DFT results

Li₂PdO₂(010) surface (space group Immm) (slab thickness = 7.6 Å) was studied in SevenNet-l3i5 (machine-learned potential), where its surface energy equals 0.55 J/m².

TlGaPAs(112̄0) surface (space group P3m1) (slab thickness = 4.1 Å) was studied in LDA (remark: doubtful: it includes the strain energy of another functional's geometry), where its surface energy equals 0.48 J/m².

Within LDA, the (010) surface of GeSi2N4 (space group P21/m) (4.4 Å film) (remark: doubtful: it includes the strain energy of another functional's geometry) is found to have a surface energy of 2.98 J/m².

Ga₃Sb₂P(010) surface (space group Imm2) (slab thickness = 18.7 Å) was studied in r²SCAN, where its surface energy equals 0.56 J/m².

monoclinic silver monoxide(001) surface (slab thickness = 5.4 Å) was studied in r²SCAN, where its surface energy equals 0.80 J/m².

A (001) slab of distrontium copper trioxide (Sr₂CuO₃) (space group Immm) (slab thickness = 12.5 Å) was studied in GGA-PBEsol, where its surface energy equals 0.65 J/m².

CsGaS₂-mC16(001) surface (space group C2/c) (slab thickness = 5.5 Å) was studied in GGA-PBE, where its surface energy equals 0.33 J/m².

Within LDA (VWN), the (001) surface of rutile MoO2 (space group P42/mnm) (6.7 Å film) (remark: doubtful: it includes the strain energy of another functional's geometry) is found to have a surface energy of 1.91 J/m².

PtPdSi(100) surface (space group I4̄m2) (slab thickness = 10.2 Å) was studied in PW91 (remark: doubtful: it includes the strain energy of another functional's geometry), where its surface energy equals 1.27 J/m².

The (010) surface of Co2Si (space group Pnma) (7.4 Å film) was studied in SevenNet-0 (machine-learned potential), where its surface energy equals 1.92 J/m².

A (112̄0) slab of yttrium monoaluminate (YAlO₃) (space group R3̄c) (slab thickness = 10.5 Å) was studied in r²SCAN, where its surface energy equals 1.53 J/m².

Within MEAM (force field), CoCu₄(100) surface (space group C2/m) (slab thickness = 10.9 Å) is found to have a surface energy of 1.44 J/m².